Calculated properties

r2SCAN meta-GGA predicts that CdZnMg4S6 (space group #12) has a bulk modulus of 82 GPa.
HSE12s gives Ni2SrSb2 (space group #164) a bulk modulus of 66 GPa.
DFT (PBEsol) predicts that BiEu2Na3S6 (space group #12) has a bulk modulus of 42 GPa.
DFT (PBEsol) gives TiIn (space group Pmma) a bulk modulus of 104 GPa.
DFT (PBEsol) predicts that AgTlTe (space group #187) has a bulk modulus of 37 GPa.
EAM (force field) predicts that Al5Cu (space group #12) has a bulk modulus of 95 GPa.
rVV10 gives SnBiSe3 (space group R-3) a bulk modulus of 31 GPa.
MACE-MPA-0 (machine-learned potential) gives CdNa2I4 (space group #65) a bulk modulus of 10 GPa.
DFT (PBEsol) predicts that AlGa2In2P5 (space group #44) has a bulk modulus of 77 GPa.
DFT (PBEsol) predicts that Mg4LaAl3 (space group P4/mmm) has a bulk modulus of 49 GPa.
DFT (PBEsol) predicts that Mg5Se3Te2 (space group #160) has a bulk modulus of 42 GPa.
DFT (PBEsol) gives GeSi5C5Sn (space group #156) a bulk modulus of 164 GPa.